First-principles data

## solid Zn(C14H24N)(Et) (C14H24N has SMILES Cc1c(C)c(C)[c-](CCCN(C)C)c1C), molecular crystal, space group Pna21, 4 formula units per primitive cell
rev-vdW-DF2 results
mean Zn-C bond length: 2.137 Å
mean Zn-N bond length: 2.213 Å
shortest intermolecular C-H contact: 2.58 Å
shortest intermolecular H-H contact: 2.15 Å
shortest intermolecular C-C contact: 3.50 Å

## gas-phase EI fragmentation pathway AlH(OH)2 + e⁻ → [AlH(OH)]⁺ + OH + 2e⁻
r2SCAN-D4//ωB97X-D3(BJ) results
remark: not checked against measurements
thermochemical threshold energy at 0 K: 12.57 eV

## aqueous Si–Sn oxidation reaction between H2O2 and the SiH2(OH)–SnH3 molecular cluster model of SiGeSn, stepwise oxidative pathway, 1 M etchant, 3 added explicit waters
r2SCAN-D4/SMD//B3LYP-D4 results
remark: this method missed its lab check; a lower path may exist
Gibbs energy barrier at 25 °C (largest rise from the reactants or any minimum reached first): 49.0 kJ/mol
log10 of the Eyring rate per bond in s⁻¹ (25 °C, 1 mol/L of etchant): 4.2

## clean W(110), Mo atom (in F4Mo; bonded to 4 F, and to W of the surface) of reacted MoF6 (split into F4Mo (on W) and 2 × F (on W)), adsorbed at an areal density of 0.88/nm²
r2SCAN ΔSCF on r2SCAN+rVV10 geometries results
remark: not checked against measurements; other products may be lower; less sure for a transition metal in a compound
core-level Mo 3d5/2 binding-energy shift (relative to Mo bonded to 6 F in gaseous MoF6, after adding the adsorbate-free surface's work function): -10.03 eV
initial-state part of the Mo 3d5/2 shift (relative to Mo bonded to 6 F in gaseous MoF6, after adding the adsorbate-free surface's work function): -5.13 eV
final-state (screening) part of the Mo 3d5/2 shift (relative to Mo bonded to 6 F in gaseous MoF6, after adding the adsorbate-free surface's work function): -4.90 eV

## isolated Sn⁰–Lu⁰ atom pair, lowest-energy electronic solution found, vs. two non-interacting atoms
scalar-relativistic ωB97M-V results
remark: not checked against measurements
interaction energy (0.9 Å apart): 422.8 eV
interaction energy (1 Å apart): 267.7 eV
interaction energy (1.1 Å apart): 174.7 eV
interaction energy (1.2 Å apart): 116.0 eV
interaction energy (1.3 Å apart): 77.42 eV
interaction energy (1.4 Å apart): 51.67 eV

## amorphous In-Ga-Zn oxide (In:Ga:Zn = 10:1:1), O atom (bonded to 4 In at 2.10 to 2.26 Å) (the lower in coupling of 2 such), defect-free, quenched sample 3
r2SCAN with semicore states results
remark: such values missed their lab check; a learned potential made the glass
quadrupole coupling C_Q of ¹⁷O: -1.81 MHz

## α-cristobalite SiO2(101) surface with 4.9 single silanol groups per nm², C atom (in C6H17HfN2O; bonded to 2 H, N and C; one of 2 alike) of the adsorbed product of the step O-Hf(NEtMe)3* + H2O → O-Hf(NEtMe)2(OH)* + HNEtMe (earlier: Hf(NEtMe)4 binds at O-H and loses NEtMe as HNEtMe), adsorbed at an areal density of 0.61/nm²
PBEsol ΔSCF on r2SCAN+rVV10 geometries results
remark: not checked against measurements; the product may have lower forms
core-level C 1s binding-energy shift (relative to C bonded to 2 H, N and C in gaseous Hf(NEtMe)4): -0.26 eV

## S-doped GaAs (F-43m, 8.1×10²⁰ cm⁻³, 3.7% of As sites substituted), neutral dopants on a regular lattice, r2SCAN cell of the dopant-free crystal, SOC off
r²SCAN results
remark: the same calculation in HSE06 missed its lab check; the sampled k-points may miss some valleys
rise of the absorption edge (undoped host with as many electrons in jellium): 0.814 eV
optical effective mass (undoped host with as many electrons in jellium): 0.204 m_e
unscreened plasma energy (undoped host with as many electrons in jellium): 2.35 eV

## 1,3-dimethylimidazol-2-ylidene adsorbed on bare Cu2O(111), coverage 0.81 per nm², intact
r2SCAN+rVV10 results
remark: at best metastable, as a reacted form is lower in r2SCAN+rVV10
adsorption energy (negative if bound): -2.69 eV

## InGaZnO4 in the amorphous phase, random O atom, non-defective
r2SCAN with a full core hole results
remark: such values missed their lab check; a learned potential made the glass
onset of the O K-edge absorption (where the cross-section reaches 0.25 Mb, with 1 eV broadening, calibrated to ZnO's measured peak, mean over 64 sites): 532.16 eV
onset of the O K-edge absorption (where the cross-section reaches 0.25 Mb, with 1 eV broadening, calibrated to ZnO's measured peak, lowest of 64 sites): 531.16 eV
onset of the O K-edge absorption (where the cross-section reaches 0.25 Mb, with 1 eV broadening, calibrated to ZnO's measured peak, highest of 64 sites): 533.13 eV
scatter (1σ) of the onset of the O K-edge absorption (over 64 sites): 0.45 eV
onset of the O K-edge absorption (where the cross-section reaches 0.25 Mb, with 1 eV broadening, calibrated to ZnO's measured peak, mean over the 5 sites where it's bonded to 2 Ga and 1 Zn): 532.73 eV
onset of the O K-edge absorption (where the cross-section reaches 0.25 Mb, with 1 eV broadening, calibrated to ZnO's measured peak, mean over the 6 sites where it's bonded to 2 In, 1 Ga and 1 Zn): 532.05 eV

## Zn in place of one Mo atom 2.4 Å below the Si-terminated Mo3Si(110) surface
rev-vdW-DF2 results
remark: this method missed its lab check on pure metals
substitution energy (Zn taken from solid Zn, Mo returned to solid Mo): 1.45 eV
segregation energy (from the like site 4.1 Å deep, negative if this site is favored): -0.22 eV

## gas-phase ion-pair formation e⁻ + PhPO3H2 → C6H6O2P⁺ (SMILES O=[P](O)c1ccccc1) + OH⁻ + e⁻, parent molecule: phenylphosphonic acid
ωB97M-V//ωB97X-D3(BJ) results
remark: not checked against measurements
thermochemical threshold energy at 0 K: 10.21 eV

## aqueous conversion of [Cu(C6H15NO3)(H2O)]⁺ (roughly tetrahedral, singlet, ligand bound by 2 alcohol OH and 1 amine N, protonated at alcohol O and coordinated alcohol O ×2) to [Cu(C6H15NO3)]⁺ (tetrahedral, singlet, ligand bound by 3 alcohol OH and 1 amine N, protonated at coordinated alcohol O ×3), balanced by liquid water; ligand, in any protonation state: triethanolamine
r2SCAN-D4/SMD//B3LYP-D4 with no outer waters results
remark: not checked against measurements
standard Gibbs energy change at 25 °C: 22.4 kJ/mol

## a Si vacancy with added 2 H near the interface of SiO2 on 4H-SiC(11-20), 2.3 Å into the 4H-SiC from interface 1
HISS results
remark: one site in one model; shallow levels aren't counted; a broken-symmetry spin state
stable charge with the Fermi level at the VBM of 4H-SiC: 0.00 e
stable charge with the Fermi level at the CBM of 4H-SiC: -2 e

## beta-gallium(III) oxide (C2/m), point defect P_O, charge 0, spin 1/2, on the O site with 3 Ga at a mean 1.91 Å, about Cs symmetry, nucleus: P with 3 Ga at 2.20 to 2.28 Å, part of the defect and with the most spin
PBEsol on HSE06 geometries results
remark: this charge is never the stable one; the isotropic part lacks core polarization; in a test radical the isotropic part was over 25% off the all-electron value
isotropic ³¹P hyperfine coupling a: 344 MHz
axial ³¹P hyperfine coupling b (A∥ = a + 2b): 224 MHz

## ScOs3B4 (Cmcm), r2SCAN cell and atomic positions, with b > c > a
HSE results
ballistic conductance per area (across the (111) plane): 0.271 ×10¹⁵ S/m²

## MgO (magnesium oxide), point defect C_O, net charge +4 e
r²SCAN results
Bader charge of O (one atom 3.7 Å from the defect's centre): -1.66 e

## baddeleyite (zirconium dioxide), point defect Cl_O, charge 0, spin 1/2, on the O site with 3 Zr at a mean 2.09 Å, about C1 symmetry, nucleus: Zr with 7 O at 2.06 to 2.30 Å, 5.58 Å from the atom with the most spin
DD-PBE0 on HSE06 geometries results
remark: hardly checked against measurements for such a metal; the orbital term is left out, and may be large; the isotropic part lacks core polarization
axial ⁹¹Zr hyperfine coupling b (A∥ = a + 2b): 0.32 MHz

## gas-phase reaction Mo(EtCp)(CO)2(NO) → Mo(CO)2(NO) + EtCp
a collision-limit estimate on ωB97M-V//PBE0-D3(BJ) results
remark: not checked against measurements; unsure, as CCSD(T) disagrees
log10 of an upper bound on the high-pressure rate constant in s⁻¹ (200 °C): -33.8
log10 of an upper bound on the high-pressure rate constant in s⁻¹ (300 °C): -24.2
log10 of an upper bound on the high-pressure rate constant in s⁻¹ (400 °C): -17.4

## hydroxylated α-Al2O3(0001), with 15.3 bridging OH per nm², reaction O-H* + Hf(NEt2)4 → O-Hf(NEt2)3* + HNEt2 (first ligand exchange), 1.37 nm² cell
RPBE//r2SCAN+rVV10 results
remark: r2SCAN+rVV10 missed its lab check on barriers; a higher saddle may lie on the way
activation barrier (from the adsorbed state): 2.18 eV
transition-state energy (relative to the separated reactants): 2.87 eV
reverse barrier (from the adsorbed products): 0.09 eV

## bare TiN(100) surface, reaction acetone → C3H6O* (in which its C bonds to the surface's N), lateral cell area: 1.16 nm²
optB88-vdW//r2SCAN+rVV10 results
remark: not checked against measurements
reaction energy (from the separated reactants to the adsorbed products): -0.70 eV

## substitutional F at the O site in a-InGaZnO with In:Ga:Zn = 5:1:6, EF = EC, relative to ½F2 and ½O2, O site bonded in the pristine host to Zn at 1.94, 1.97 and 2.03 Å and In at 2.10 Å
HSE results
remark: a learned potential made the glass; not checked against measurements; one site in one model
formation energy (charge +1): -1.54 eV

## 4H-SiC (P63mc) at a substitutional Ga doping level of 7.6×10²⁰/cm³ (1.56% of Si lattice sites), uncharged dopants in a regular array, each on a hexagonal site next to 4 carbon atoms, r2SCAN lattice as before doping, 3m symmetry at the dopant, SOC ignored
TASK on r2SCAN geometries results
remark: the same calculation in HSE06 missed its lab check; another form is close in energy, and other methods may prefer it
optical effective mass along c (undoped host with as many holes in rigid bands): 0.990 m_e
optical effective mass perpendicular to c (undoped host with as many holes in rigid bands): 1.08 m_e

## Si4O5N2 glass, one H2O molecule
r2SCAN on r2SCAN+rVV10 geometries results
remark: not checked against measurements; a learned potential made the glass; for the intact gas, which may also react with the glass; in some cells a lower path may be missing, or the top is approximate, as no saddle converged
barrier to permeation (highest point of the easiest path through the glass, relative to the free gas, median over 5 cells): 0.89 eV
barrier to diffusion (highest point of the easiest path through the glass, relative to the lowest site, median over 5 cells): 1.32 eV